First-principles data

compound, symmetry, case, method, remark, result, experiment
yttrium zirconate, C2/m, -, r2SCAN, -, calculated bandgap 4.96 eV, -
Rb2PdBr4Cl2, I4/mmm, "(101) surface, 5.9 Å film", r²SCAN+rVV10, -, electron affinity χ 5.34 eV, -
VTi3HfN5, R3m, "manganese replacing vanadium (Mn_V), 1 in 4", PBEsol, -, energy of substitution 1.93 eV, -
silver monochloride, P42/mnm, -, PBEsol, -, ΔEf -0.39 eV atom⁻¹, AgCl (Fm-3m): formation enthalpy = -127.1 kJ/mol (298 K)
Sc5GeSe2S3, C2/m, -, PBEsol, -, vL (polycrystal) 6.017 km/s; isotropic aggregate VS 3.595 km/s; Debye temperature (elastic) 437.1 K, -
Y3ScBiTe3, Amm2, -, LAK, -, calculated bandgap 0.00 eV, -
PtSn2Se6, C2/m, -, HSE06+D3, -, calculated bandgap 1.26 eV, -
Bi2RhY, C2/m, "silver replacing rhodium (AgRh), 1 in 8", r²SCAN+SOC, "doubtful: the cells may differ in a second way, such as a distortion that only some of them made, so their differences needn't come from the stated change", N(E) within ~0.4 eV of EF 0.522 states/eV per atom, -